Simulation summary

tetragonal Li2NaKSe2 in P4mm, No. 99, biaxial ε∥ = -2%, (001) plane; PBE+D3(BJ); cell volume per atom: 21.1 Å^3/atom
monoclinic GeHf5N8 in Pm, No. 6; PET-MAD-S 1.6 (machine-learned potential) (remark: without LO-TO splitting); top zone-centre optical mode: 861 1/cm
monoclinic SnGaScMgN4 in Pm, No. 6; HSE06+D3(BJ)-ATM; calculated energy gap: 2.45 eV
orthorhombic SiSe2, biaxial ε∥ = +0.75%, (001) plane; r2SCAN+D3(BJ); calculated Eg (direct): 2.314 eV
tetragonal Zn3SiO5 in P4/nmm, No. 129, biaxial ε∥ = -1%, (001) plane; mBJ; calculated Eg (direct): 3.680 eV
monoclinic In2SbBi in P21/m, No. 11; PBEsol; a-axis lattice constant: 4.866 Å; lattice parameter b: 4.831 Å; cell length c: 9.679 Å; ρ: 8.180 g/cm³; average distance from each atom to its closest neighbor: 3.038 Å; conventional unit cell angle β: 90.00 degrees
In3GaSe4 in P3m1, +0.5% uniaxial strain along [0001]; PBE+D3(BJ); cell volume per atom: 28.3 Å^3/atom
3C-SiC in F-43m, No. 216; PBE0; calculated Eg (direct): 6.466 eV; vs lab value: smallest direct gap = 6.0 eV (3C, 298 K)